Computed values

r2SCAN+rVV10 predicts that ZnTlInSnP4 (space group #82) has a hole mass (harmonic mean over directions) of 0.124 m_e and an energy of mixing from ZnIn2SnP4 and ZnTl2SnP4 in the I-42m structure of 0.509 meV/atom.